Computed values

compound & space group & system & functional & remark & result \\
\hline
Lu2MnIr4As3 & P-4m2 & - & vdW-DF & not the ground state & magnetic moment per atom 0.20 Bohr magnetons per atom \\
orthorhombic BaVS3 & - & - & GGA-PBEsol & - & heat of formation -1.47 eV per atom \\
Na2VS2F & C2/m & [010]–[100] shear strain: +3.38% & GGA-PBEsol & doubtful: the result may have an error that comes from the set-up or the analysis & maximum site-projected spin moment 1.412 μB \\
YPd2In3 & P6/mmm & - & GGA-PBEsol & - & lowest Γ-point phonon frequency excluding acoustic modes (imaginary reported as negative) -47.06 cm⁻¹ \\
CoNiAuAgSn4 & Cm & - & GGA-PBEsol & - & lattice parameter along the a axis 12.72 Å; lattice constant b 4.087 Å; lattice constant c 7.087 Å; calculated density 9.736 g/cm3; average nearest-neighbour interatomic distance 2.593 Å; conventional unit cell angle β 123.8 degrees \\
Cu4Al3 & Immm & - & PET-MAD-S 1.6 (machine-learned potential) & - & V/N 12.9 Å³/atom \\
NaCrS2 & P-3m1 & - & LDA & - & heat of formation -1.06 eV per atom \\
AuSb3O6 & P2/m & P = 15 GPa & GGA-PBEsol & - & hole eff. mass (directional harmonic avg.) 1.833 m_e \\
MoSi2-type Cr2Al & - & uniaxially strained by +2% along [100] & HSE & - & average DOS within approximately ±0.2 eV of the Fermi level 0.487 states/eV per atom; average band velocity magnitude at EF 4.700 10⁵ m/s \\
BiTaTe4 & C2/m & - & HSE06+D3(BJ) & - & average DOS within approximately ±0.2 eV of the Fermi level 0.189 states/eV per atom \\
Ni8Al2P & Immm & uniaxially strained by +1.2% along [100] & MACE-MPA-0 (machine-learned potential) & - & strain energy 1.248 meV/atom; axial stress under uniaxial loading (tensile positive) 2.871 GPa \\
MnFe2Ni8 & C2/m & - & TM & - & average DOS within approximately ±0.4 eV of the Fermi level 0.913 states/eV per atom; spin polarisation near the Fermi level -45.89 %; maximum site-projected spin moment 3.248 μB \\
Ti2VSnSe8 & P3m1 & - & rev-vdW-DF2 & - & heat of formation -0.78 eV per atom \\
ZrSnSSe3 & Cm & under biaxial strain of +0.8% in the (100) plane & rVV10 & - & V/N 26.3 Å³/atom \\
ScTiNb2Si2 & Ima2 & - & HSE & - & heat of formation -0.67 eV per atom \\
Zr3Se5Te & R3 & - & SevenNet-l3i5 (machine-learned potential) & doubtful: it includes the strain energy of another functional's geometry & heat of formation -1.25 eV per atom \\